DFT results

PET-MAD-S 1.6 (machine-learned potential) run on Sc4Bi4Te3Se [I4mm] (remark: doubtful: the cell and its end members may not have kept one structure) finished: energy of mixing ΔE_mix (reference states: ScBiTe and ScBiSe, both in space group P4/nmm) = 10.63 meV/atom